Simulation summary

tetragonal Ca$_{3}$Ga$_{2}$O$_{6}$ [I4/mmm, no. 139] | PBEsol | C13 67.19 GPa | C33 235.3 GPa | C44 55.25 GPa | Poisson's ratio (Hill) 0.351
tetragonal W$_{2}$Al [I4/mmm, no. 139] | HSE06 | C13 162.1 GPa | C33 345.9 GPa | C44 99.68 GPa | Poisson's ratio (Hill) 0.302 | aggregate compressional wave velocity V$_{P}$ 5.153 km/s | transverse sound velocity v$_{t}$ of the polycrystalline aggregate 2.743 km/s
TaPd2In [P4/mmm] | HSE06 | C13 145.9 GPa | C33 221.2 GPa | C44 87.89 GPa | Poisson's ratio (Hill) 0.360 | aggregate compressional wave velocity V$_{P}$ 4.308 km/s | transverse sound velocity v$_{t}$ of the polycrystalline aggregate 2.012 km/s
rhombohedral Sc$_{2}$SnP [R$\bar{3}$m, no. 166] | PBEsol | C13 55.56 GPa | C33 145.4 GPa | C44 52.17 GPa | Poisson's ratio (Hill) 0.273 | aggregate compressional wave velocity V$_{P}$ 5.404 km/s | transverse sound velocity v$_{t}$ of the polycrystalline aggregate 3.021 km/s